First-principles data

Formula	Space group	System	Theory	Remark	Reduction of the lattice thermal conductivity at 300 K [%]	Added thermal resistivity at 300 K [m K/kW]
zinc-blende GaAs	F-43m	Ta on Ga's site, neutral, 2 unpaired electrons, 1e20 defects/cm³	PBEsol (partly with r2SCAN force constants) + T-matrix and Boltzmann transport	the same calculation in r2SCAN missed its lab check; leaves out scattering by the defect's spin or reorientation; from a small supercell, whose images affect the defect strongly	41	19
cubic BAs	F-43m	C on B's site, neutral, 1 unpaired electron, 1e20 defects/cm³	PBEsol (partly with r2SCAN force constants) + T-matrix and Boltzmann transport	the same calculation in r2SCAN missed its lab check; leaves out scattering by the defect's spin or reorientation; rough, as its electronic state depends on the k-points; sensitive to a small gap between the defect's levels	80	3.2
rhombohedral GaInZnO4	R3m, #160	tungsten-for-gallium substitution, ordered structure, charge state +3, phonon-carrier scattering neglected, defect concentration 1×10²⁰ cm⁻³, directionally averaged	PBEsol (partly with r2SCAN force constants) + T-matrix and Boltzmann transport	the same calculation in r2SCAN missed its lab check on dopants that give free carriers; the defect's scattering is probably a little low; the real, disordered material conducts heat much less well; probably a little high, from the phonon mesh	28	17
bixbyite In2O3	-	boron-for-indium substitution, B displaced from the C2 In site (B_i–V_In-like), q = 0, 1×10²⁰ defects/cm³	r2SCAN + T-matrix and Boltzmann transport	this method missed its lab check	32	35
alpha-Al2O3	R-3c	interstitial P, charge +3, no free-carrier scattering, 1e20 defects/cm³, averaged over directions	r2SCAN + T-matrix and Boltzmann transport	this method missed its lab check on dopants that give free carriers; the defect's scattering is probably a little low	31	11
4H-SiC	P63mc, #186	palladium-for-carbon substitution, 4H, hex. C site, net charge +2, 1E+20 defects/cc, excl. free-carrier scattering, orientation avg.	HSE06 (partly with r2SCAN force constants) + T-matrix and Boltzmann transport	the same calculation in r2SCAN missed its lab check on dopants that give free carriers; the defect's scattering is probably a little low; from a small supercell, whose images affect the defect strongly	65	3.9
diamond (C)	-	interstitial zinc atom, neutral defects at 1e20 cm⁻³	r2SCAN + T-matrix and Boltzmann transport	this method missed its lab check	82	1.9
wurtzite ZnO	P63mc	Al on Zn's site, charge +1, no free-carrier scattering, 1e20 defects/cm³, averaged over directions	HSE06 (partly with r2SCAN force constants) + T-matrix and Boltzmann transport	the same calculation in r2SCAN missed its lab check on dopants that give free carriers; the defect's scattering is probably a little low	16	3.5
wurtzite GaN	-	interstitial oxygen atom, charge state 0, defect concentration 1×10²⁰ cm⁻³, orientational average	HSE06 (partly with r2SCAN force constants) + T-matrix and Boltzmann transport	the same calculation in r2SCAN missed its lab check	61	6.5
monoclinic HfO2	-	carbon-for-hafnium substitution, q = -4, C relaxed off-site to a vacancy–interstitial-like geometry, no electron–phonon scattering, defect density 1e20 cm⁻³, isotropic average	PBEsol (partly with r2SCAN force constants) + T-matrix and Boltzmann transport	the same calculation in r2SCAN missed its lab check on dopants that give free carriers; the defect's scattering is probably a little low; the host's anharmonic force constants fit less well than usual	36	44
zinc-blende InAs	F-43m	Sn on In's site, charge +1, no free-carrier scattering, 1e20 defects/cm³	PBEsol (partly with r2SCAN force constants) + T-matrix and Boltzmann transport	the same calculation in r2SCAN missed its lab check on dopants that give free carriers; the defect's scattering is probably a little low; the host's gap nearly or wholly closes in this functional	8.9	4.7
wurtzite BeO	-	phosphorus-for-beryllium substitution, +3 charge state, 1 × 10²⁰ defects per cm³, excluding scattering by free carriers, isotropic average	PBEsol (partly with r2SCAN force constants) + T-matrix and Boltzmann transport	the same calculation in r2SCAN missed its lab check on dopants that give free carriers; the defect's scattering is probably a little low; from a small supercell, whose images affect the defect strongly; the force constants are rough	59	3.9